Calculated properties

Formula; Symmetry; System; Method; Calculated smallest direct gap [eV]
MgCdS2 (010) surface; Pmc21, no. 26; 21.1-Å-thick slab; HISS; 3.730
K2NaNbO4 (100) surface; I-4, no. 82; 5.7-Å-thick slab; DFT (PBEsol); 3.789
InGa3P2As2; Cm, no. 8; -; HSE06@PBE; 1.457
RbAuCdS2 (001) surface; Pcca, no. 54; 10.4-Å-thick slab; hybrid DFT (HSE06); 1.494